Calculated properties

## non-crystalline InGaZnO₄ formed by cooling at 270 kelvin per picosecond, Zn atom (bonded to 4 O; 3.37 Å from the defect) at interstitial H (charge +1; as a hydroxyl; nearest metals Zn at 2.4 Å, Zn at 2.6 Å, In at 2.7 Å, Ga at 3.0 Å and In at 3.0 Å)
r2SCAN results
remark: not checked against measurements; a learned potential made the glass; includes a lasting rearrangement of the glass; without the cell's charged background, about 0.2 eV higher per unit of positive charge; with the core hole its sign may differ
Zn 1s binding energy shift in the initial-state approximation, relative to the Zn mean in the pristine film: 0.07 eV
Zn 1s binding energy shift in the initial-state approximation, relative to the same atom without the defect: 0.12 eV

## the gas-phase dissociation SiOI2⁺ → SiOI + I⁺
ωB97M-V//ωB97X-D3(BJ) results
remark: not checked against measurements
ΔE of dissociation at 0 K: 3.05 eV